crystal & symmetry & system & method & N(E) within ~0.2 eV of E_F [states/eV per atom] & strain energy per atom [meV/atom] & σ_uniaxial (tensile > 0) [GPa] \\
\hline
MgLaIrGe2 & I-4m2 & +1.2% uniaxial strain along [001] & DFT (r2SCAN) & 0.428 & 1.214 & 1.620 \\